{"formula": "tungsten dioxide (WO2)", "sg": "Fm-3m, cubic", "case": "(110) face, 6.9 Å film", "xc": "DFT-HSE06", "theoretical band gap [eV]": 0.00}
{"formula": "ordered CdS0.2Se0.8(100)", "sg": "I-4, tetragonal", "case": "14.3 Å film", "xc": "DFT-HSE06", "theoretical band gap [eV]": 1.44}
{"formula": "TlRuF6(11-20)", "sg": "R-3m, rhombohedral", "case": "3.9 Å film", "xc": "DFT-HSE06", "theoretical band gap [eV]": 3.45}
{"formula": "Al3Zr5(101)", "sg": "I4/mcm, tetragonal", "case": "9.6 Å film", "xc": "DFT-HSE06", "theoretical band gap [eV]": 0.00}
{"formula": "VMo2O6(001)", "sg": "P42/mnm, tetragonal", "case": "16.6 Å film", "xc": "BEEF-vdW", "theoretical band gap [eV]": 0.00}
{"formula": "Cr8Rh", "sg": "I4/mmm", "case": "(101) surface, 10.8 Å film", "xc": "OFR2", "theoretical band gap [eV]": 0.00}
{"formula": "Mo2Nb", "sg": "Fd-3m, cubic", "xc": "HSE12s", "theoretical band gap [eV]": 0.00}
{"formula": "TiTl2LiCl6", "sg": "R-3, rhombohedral", "xc": "DFT-r2SCAN", "remark": "doubtful: the run may have ended in a false, metastable or unconverged electronic or spin state", "theoretical band gap [eV]": 0.00}
{"formula": "Al3CuCoRh", "sg": "Amm2, orthorhombic", "xc": "DFT (LDA)", "theoretical band gap [eV]": 0.00}
{"formula": "Zr8NO2", "case": "film with its surfaces parallel to the (10-10) planes, about 12 Å thick (on the ordered crystal's own axes), with Se for the outermost O", "xc": "HSEsol", "theoretical band gap [eV]": 0.00}
{"formula": "V2TiC2", "case": "film with its surfaces parallel to the (11-20) planes, about 7 Å thick (on the ordered crystal's own axes)", "xc": "DFT-PBEsol", "theoretical band gap [eV]": 0.00}
{"formula": "BiSbTe3", "sg": "R3m, rhombohedral", "case": "2D sheet, 3 layers", "xc": "r2SCAN+D3(BJ)", "theoretical band gap [eV]": 0.61}
{"formula": "TaRu3", "sg": "R-3m", "case": "(0001) surface, 8.8 Å film", "xc": "DFT-HSE06", "theoretical band gap [eV]": 0.00}
{"formula": "GaIr2U2", "sg": "P4/mbm, tetragonal", "xc": "DFT-PBEsol", "theoretical band gap [eV]": 0.00}
{"formula": "Hg4S3Se", "sg": "Pmn21", "xc": "HSE12", "theoretical band gap [eV]": 0.59}
{"formula": "CsKNaP", "sg": "P-3m1", "xc": "DFT-PBEsol", "theoretical band gap [eV]": 0.47}